First-principles data

When Cd2Zn4S3Se3 [Cm] is calculated with DFT (PBE), the electron effective mass is 0.11 m_e.
We ran DFT-LDA on Ge3Hf3N8 [C2] and found that its electron effective mass is 0.57 m_e.
When a sheet of rhombohedral BN (3-layer slab) is calculated with r2SCAN+rVV10, the electron effective mass is 0.48 m_e.
When Ca4PAsI2 [C2/m] is calculated with DFT-LDA (remark: doubtful), the electron effective mass is 0.48 m_e.
When CdCl2 [R-3m] is calculated with DFT-LDA, the electron effective mass is 0.34 m_e.
When K4SnI6 [Pbam] is calculated with DFT (PBEsol), the electron effective mass is 0.77 m_e.
We ran PBE+D3(BJ) on a sheet of SnGeSb4Te8 [Cm] (number of layers: 1) (remark: doubtful: the gap is so narrow that the bands may be inverted) and found that its electron effective mass is 0.10 m_e.
When ordered AlAs0.75P0.25 [P-43m] is calculated with DFT-LDA, the electron effective mass is 0.31 m_e.
We ran DFT-LDA on Na4B2O5 [C2/c] and found that its electron effective mass is 0.52 m_e.
When a sheet of ScSbTe3 [P2/m] (3-layer slab) is calculated with r2SCAN+D3(BJ)-ATM, the electron effective mass is 0.28 m_e.
When InGaSeTe [R3m] is calculated with PBE+D3(BJ), the electron effective mass is 0.07 m_e.
We ran PBE+D3(BJ) on BaSnF4 [P4/nmm] and found that its electron effective mass is 0.65 m_e.
When ZnF2 [P6_222] is calculated with GLLB-SC, the electron effective mass is 0.68 m_e.
When a sheet of InSe [R3m] (3 layers) is calculated with DFT-LDA, the electron effective mass is 0.13 m_e.
We ran r2SCAN+D3(BJ) on a sheet of Zr2SnPtS8 [C2/m] (2-layer slab) (remark: doubtful) and found that its electron effective mass is 0.47 m_e.
When LuInAl2O6 [R3] is calculated with mBJ, the electron effective mass is 0.45 m_e.
We ran rev-vdW-DF2 on GeSb2Se4 [R3m] (remark: doubtful: the gap is so narrow that the bands may be inverted) and found that its electron effective mass is 0.17 m_e.
When ScAlTaNbO8 [P2] is calculated with DFT (PBE), the electron effective mass is 2.49 m_e.
When α-Si3N4 [P31c] is calculated with DFT (PBE), the electron effective mass is 0.70 m_e. As measured, Si3N4 (amorphous) has an electron mass of 0.5 m_e (film, approximate value).
We ran WC on SnGeSi4 [Cm] (remark: doubtful: the gap is so narrow that the bands may be inverted) and found that its electron effective mass is 0.26 m_e.
When WSSe [P-3m1] is calculated with LDA (VWN), the electron effective mass is 0.49 m_e.
When a sheet of γ-GaSe (number of layers: 1) is calculated with r2SCAN+D4, the electron effective mass is 0.17 m_e.
We ran DFT (r2SCAN) on ordered In0.2Ga0.8P [Cm] and found that its electron effective mass is 0.31 m_e.
When Na2TaNbO6 [R3] is calculated with DFT (r2SCAN), the electron effective mass is 0.75 m_e.
We ran r2SCAN+rVV10 on a sheet of ordered GaSe0.5S0.5 [C2/m] (number of layers: 1) and found that its electron effective mass is 0.20 m_e.
We ran DFT (PBE) on InAlGaN3 [Cm] and found that its electron effective mass is 0.16 m_e.
We ran DFT (PBEsol) on GeHf2N4 [Pm] (remark: doubtful) and found that its electron effective mass is 0.41 m_e.
We ran DFT-LDA on a sheet of MoTe4Br [P-1] (2-layer slab) and found that its electron effective mass is 0.40 m_e.
When YSc2AlN4 [C2/m] is calculated with DFT (PBEsol) (remark: doubtful: the gap is so narrow that the bands may be inverted), the electron effective mass is 0.28 m_e.
We ran rev-vdW-DF2 on a sheet of 2H-WTe2 (3-layer slab) and found that its electron effective mass is 0.45 m_e.
When InAl2P2As [Imm2] is calculated with DFT (r2SCAN) (remark: doubtful), the electron effective mass is 0.34 m_e.
We ran DFT (PBEsol) on La2HfZrO7 [Imma] (remark: doubtful) and found that its electron effective mass is 0.94 m_e.